Calculated properties

the gas-phase reaction SiMe3(NH2) → SiMe2(NH2) + Me | ωB97M-V//PBE0-D3(BJ) | ΔH_diss(298 K) of the bond: 390.4 kJ/mol | reaction Gibbs energy, ΔrG, at T = 298 K and p = 1 bar: 342 kJ/mol | reaction Gibbs energy, ΔrG, at T = 500 K and p = 1 bar: 310 kJ/mol | reaction Gibbs energy, ΔrG, at T = 700 K and p = 1 bar: 277 kJ/mol
gas-phase reaction BCl(OiPr)2 → B(OiPr)2 + Cl | ωB97M-V//PBE0-D3(BJ) (remark: not checked against measurements) | ΔH_diss(298 K) of the bond: 524.4 kJ/mol | reaction Gibbs energy, ΔrG, at T = 298 K and p = 1 bar: 482 kJ/mol | reaction Gibbs energy, ΔrG, at T = 500 K and p = 1 bar: 452 kJ/mol | reaction Gibbs energy, ΔrG, at T = 700 K and p = 1 bar: 422 kJ/mol
gas-phase reaction SiH2(PMe3) → SiH2 + PMe3 | ωB97M(2)//PBE0-D3(BJ) (remark: not checked against measurements) | ΔH_diss(298 K) of the bond: 160.2 kJ/mol
gas-phase reaction Al(CF3)Cl2 → AlCl2 + CF3 | ωB97M(2)//PBE0-D3(BJ) (remark: not checked against measurements) | ΔH_diss(298 K) of the bond: 319.2 kJ/mol
the gas-phase reaction YCl2(OSiMe3) → YCl2 + OSiMe3 | ωB97M-V//PBE0-D3(BJ) (remark: not checked against measurements) | ΔH_diss(298 K) of the bond: 564.7 kJ/mol | reaction Gibbs energy, ΔrG, at T = 298 K and p = 1 bar: 517 kJ/mol | reaction Gibbs energy, ΔrG, at T = 500 K and p = 1 bar: 481 kJ/mol | reaction Gibbs energy, ΔrG, at T = 700 K and p = 1 bar: 445 kJ/mol
gas-phase reaction PtCpMe3 → PtCpMe2 + Me | CCSD(T)//PBE0-D3(BJ) (remark: not checked against measurements) | ΔH_diss(298 K) of the bond: 225.7 kJ/mol
gas-phase reaction InMe3(OH2) → InMe3 + H2O | ωB97M-V//PBE0-D3(BJ) (remark: this method missed its lab check) | ΔH_diss(298 K) of the bond: 38.3 kJ/mol | reaction Gibbs energy, ΔrG, at T = 298 K and p = 1 bar: 3 kJ/mol | reaction Gibbs energy, ΔrG, at T = 500 K and p = 1 bar: -22 kJ/mol | reaction Gibbs energy, ΔrG, at T = 700 K and p = 1 bar: -46 kJ/mol
the gas-phase reaction Li(guan) → Li + guan, guan: N,N'-diisopropyl-2-dimethylamidoguanidinato | r2SCAN-D4//PBE0-D3(BJ) (remark: not checked against measurements) | ΔH_diss(298 K) of the bond: 339.6 kJ/mol
the gas-phase reaction Rh(hfac)(CO)2 → Rh(CO)2 + hfac, hfac: hexafluoroacetylacetonato | r2SCAN-D4//PBE0-D3(BJ) (remark: not checked against measurements) | ΔH_diss(298 K) of the bond: 435.8 kJ/mol
gas-phase reaction Mg(nPr)Cl → MgCl + nPr | ωB97M(2)//PBE0-D3(BJ) (remark: not checked against measurements) | ΔH_diss(298 K) of the bond: 237.8 kJ/mol
gas-phase reaction GaMe2(CH2tBu) → GaMe2 + CH2tBu | CCSD(T)//PBE0-D3(BJ) (remark: not checked against measurements) | ΔH_diss(298 K) of the bond: 310.5 kJ/mol
gas-phase reaction Bi(tBu)Cl2 → BiCl2 + tBu | r2SCAN-D4//PBE0-D3(BJ) (remark: not checked against measurements) | ΔH_diss(298 K) of the bond: 164.0 kJ/mol